Within r²SCAN, Ag2GaInO4 in P-3m1 is found to have a minimum optical phonon frequency ω_min at the Γ point (imaginary modes negative) of 13.30 1/cm, a direction-averaged lattice contribution to the thermal conductivity at 300 K of 14.06 W m-1 K-1, a basal-plane (⊥ c) lattice thermal conductivity at T = 300 K of 11.97 W m-1 K-1, a c-axis lattice thermal conductivity at 300 K of 18.24 W m-1 K-1 and a κl,avg (300 K, no isotope scattering) of 14.16 W m-1 K-1.
Within BEEF-vdW, Nb2Rh in I4/mcm is found to have a minimum optical phonon frequency ω_min at the Γ point (imaginary modes negative) of 114.6 1/cm.
Within r²SCAN, MnGaSn in I4mm (keeping the MnAlSn lattice) is found to have a minimum optical phonon frequency ω_min at the Γ point (imaginary modes negative) of 150.7 1/cm.
Cd2SnSiAs4 in I-42m (+1.2% axial strain in the [100] direction) was studied in r²SCAN, where its minimum optical phonon frequency ω_min at the Γ point (imaginary modes negative) equals 49.28 1/cm.
VP2 in C2/m (+1.6% axial strain in the [001] direction) was studied in PET-MAD-S 1.6 (machine-learned potential), where its minimum optical phonon frequency ω_min at the Γ point (imaginary modes negative) equals 222.9 1/cm.
Ga8P4As3Sb in P3m1 was studied in GGA-PBEsol, where its minimum optical phonon frequency ω_min at the Γ point (imaginary modes negative) equals 28.02 1/cm.
AgGaTe2 in I-42d was studied in rev-vdW-DF2, where its minimum optical phonon frequency ω_min at the Γ point (imaginary modes negative) equals -61.28 1/cm.
Within r²SCAN, Mg3BN3 in P4/mmm (+1.2% axial strain in the [110] direction) is found to have a minimum optical phonon frequency ω_min at the Γ point (imaginary modes negative) of 149.0 1/cm, a direction-averaged lattice contribution to the thermal conductivity at 300 K of 15.37 W m-1 K-1, a basal-plane (⊥ c) lattice thermal conductivity at T = 300 K of 17.50 W m-1 K-1, a c-axis lattice thermal conductivity at 300 K of 11.12 W m-1 K-1 and a κl,avg (300 K, no isotope scattering) of 15.78 W m-1 K-1.
LaRuZnB2 in I-4m2 was studied in HSE12s, where its minimum optical phonon frequency ω_min at the Γ point (imaginary modes negative) equals 92.02 1/cm.
NaRhF6 in R-3 (ε_biax = -2.4% in the (0001) plane, all other strains zero) was studied in r²SCAN, where its minimum optical phonon frequency ω_min at the Γ point (imaginary modes negative) equals -860.0 1/cm.
Within r²SCAN, Zr4CN in Cmmm (+2% equibiaxial strain in (010)) is found to have a minimum optical phonon frequency ω_min at the Γ point (imaginary modes negative) of 72.43 1/cm.
Ca4AsSbO in I4mm (+0.8% biaxial strain in the (100) plane) was studied in GGA-PBEsol, where its minimum optical phonon frequency ω_min at the Γ point (imaginary modes negative) equals 86.26 1/cm.